Calculated properties

ωB97M-V//r2SCAN+rVV10 run on HfF4(-111), reaction Hf* + 4 F* + 3 Si(CH3)3(OCH3)(g) → Hf vacancy + HfF(OCH3)3(g) + 3 SiF(CH3)3(g) at a top Hf atom (originally bonded to 6 F), 1.78 nm² cell (remark: r2SCAN+rVV10 missed its lab check on which materials etch) finished: ΔE_rxn per atom removed (overall reaction) = 2.64 eV